DFT results

formula, case, theory, a [Å], lattice parameter c [Å], D_calc [g/cm^3], mean NN distance [Å], d_min(O–first shell) [Å], longest O bond length in the first coordination shell [Å], expt.
lithium niobate-type magnesium titanate, +1% biaxial strain in the (0001) plane, hybrid DFT (HSE06), 5.111, 13.61, 3.889, 1.890, 1.846, 2.151, "MgTiO3 (LiNbO3-type, R3c): a = 5.077, c = 13.716 Å (quenched from 21 GPa and 1600 °C, measured at ambient pressure, powder X-ray diffraction); unstrained MgTiO3 (hexagonal, R-3): density 4 g/cm³ (approximate)"